Computed values

* amorphous In-Ga-Zn-O (In:Ga:Zn = 4:2:3), O atom (neighbours Zn at 1.87 Å (which has 4 O), In at 2.06 Å (5 O), In at 2.08 Å (6 O)), melt-quench model no. 2, without defects: LAK ΔSCF on r2SCAN geometries (remark: not checked against measurements; a learned potential made the glass) ΔE_B(O 1s) with respect to the pristine-film O average -0.51 eV
* 3C-SiC: r2SCAN meta-GGA diagonal element of the isotropic on-site force-constant matrix of Si 26.3 eV/Å²
* clean Ru(0001) surface, N atom (in C8H20N2Si; bonded to H, C and Si, and to Ru of the surface) of reacted SiH2(NHtBu)2 (split into C8H21N2Si (on Ru) and H (on Ru)), surface coverage 0.63 nm⁻²: RPBE ΔSCF on r2SCAN+rVV10 geometries (remark: its lab check passed, but had no case like this; other products may be lower) N 1s BE (vs. E_F, one-point calibration to experiment) 398.51 eV
* adsorbed MoHBr3 on Mo(110): rev-vdW-DF2 (remark: some starts fell apart, so it may be short-lived) q_ads (Bader) -1.45 e, adsorbate-induced work function change, one adsorbate per 1.12 nm² -0.50 eV, wavenumber of the stiffest harmonic adsorbate mode 1375 cm-1
* I* + Si3H8* → HI* + SiH3SiH2SiH2* on Si-terminated Mo3Si(110): r2SCAN+rVV10//rev-vdW-DF2 (remark: not checked against measurements; an adsorbate has partly split) reaction energy with each species adsorbed separately 0.90 eV
* the reaction CHCCHC* → CCHC* + CH* on Ni(111): harmonic transition-state theory on rev-vdW-DF2 (remark: this method missed its lab check on barriers) log10(k_f/s⁻¹) at 200 °C -0.2, log10(k_f/s⁻¹) at 300 °C 2.1, log10(k_f/s⁻¹) at 400 °C 3.7, 300 °C reverse rate constant per site at unit coverages, log10(k/s⁻¹) 5.7
* orthorhombic (Pca2_1) Hf0.5Zr0.5O2(001) ferroelectric capacitor with Mo(110) electrodes at zero bias, 8 cation planes thick, ordered alloy, bcc Mo strained to fit the film, abrupt single-domain model, polarization counted from cubic fluorite, with La in place of all the outermost cations and 1/2 O removed for each outermost cation at its top interface, polarized away from the top interface, planes counted from the interface that the polarization points away from: r2SCAN+rVV10 (remark: not checked against measurements) mean Bader charge per cation in cation plane 7 2.66 e, mean Bader charge per cation in cation plane 8 2.27 e
* two-atom system of uncharged V and Co in free space, lowest state found, E(AB) − E(A) − E(B): scalar-relativistic PBE0 (remark: not checked against measurements) interaction energy at a separation of 1.1 Å 30.47 eV, interaction energy at a separation of 1.2 Å 16.14 eV, interaction energy at a separation of 1.3 Å 8.005 eV, interaction energy at a separation of 1.4 Å 3.646 eV, interaction energy at a separation of 1.5 Å 1.433 eV, interaction energy at a separation of 1.6 Å 0.386 eV
* amorphous InGaZnO4 quenched at 3 K/ps, O atom (bonded to 1 In, 2 Ga and 1 Zn; 3.76 Å from the defect) at an O vacancy holding one H (charge -1; as H on metal; the missing O was bonded to 3 Ga; nearest metals Ga at 1.9 Å, Ga at 2.4 Å, Ga at 2.5 Å, Ga at 2.7 Å and Zn at 3.4 Å): HSE06 on r2SCAN geometries (remark: such values missed their lab check; a learned potential made the glass; it may ionize in a larger cell; metals trap two of the electrons, and in HSE06 such forms are almost never as stable as charge +1) ¹⁷O C_Q -3.01 MHz
* the gas-phase dissociative ionization e⁻ + Hf(OiPr) → Hf + OiPr⁺ (rearranged) + 2 e⁻: PBE0-D3(BJ)//ωB97X-D3(BJ) (remark: not checked against measurements; an atom's spin-orbit lowering may be too small) reaction threshold energy from thermochemistry at 0 K 10.84 eV
* body-centered cubic Hg, r2SCAN-optimized geometry: HSE06 + Boltzmann transport with a constant mean free path (remark: the same calculation in r2SCAN missed its lab check; the lattice has imaginary phonons at 295 K in one or more functionals) normal Hall coefficient at 295 K (low field, negative for n-type conduction) -6.13 ×10⁻¹⁰ m³/C
* anatase (TiO2), N(O) defect, charge +2, spin 1/2, about Cs symmetry, nucleus: N with 1 O at 1.37 Å and 3 Ti at 1.97 to 2.69 Å, part of the defect and with the most spin: PBEsol on HSE06 geometries (remark: this charge is never the stable one; the sign means little, as η is near 1) ¹⁴N NQCC -4.53 MHz
* near-interface Si dangling bond backed by three N, Si3N4 on the polar faces of Al0.25Ga0.75N, 1.0 Å into the amorphous Si3N4 from interface 2, the N face, (000-1), of Al0.25Ga0.75N against Si3N4, total charge 0, reaction: Si• + H2 → Si-H + H: RPBE (remark: one path at one site in one model; not checked against measurements) E_TS − E_IS 0.64 eV
* Ir (Fm-3m), freestanding (111) thin film (t = 1.11 nm), 5-atomic-layer slab, ordered Cl adsorption on the top side at a coverage of 7.8 × 10¹⁴ atoms/cm²: r2SCAN meta-GGA (remark: not checked against measurements; the adsorbed atoms are so close that they probably repel and overlap) [E(slab + n Cl) − E(slab) − (n/2) E(Cl2)]/n without ZPE -1.21 eV
* the third transition state in the aqueous cleavage of the Ge-Si bond of GeH2(OH)-SiH3 (a cluster model of SiGe) by OH⁻, 3 further explicit waters, etchant at 1 mol/L, associative path; at this point: H transfer: ωB97M-V/SMD//B3LYP-D4 IAO-derived charge of the germanium center 1.12 e, IAO partial charge of the leaving silicon atom 0.04 e
* surface reaction cyclo[C(CH2CH3)(SiI)CHCHCHCH](ads) → EtCp(ads) + SiI(ads) on Ni-terminated δ-Ni2Si(100) (b < a < c setting): rev-vdW-DF2 (remark: not checked against measurements; a bond is so stretched that an adsorbate may be little more than its pieces) reaction energy with each species adsorbed separately -0.40 eV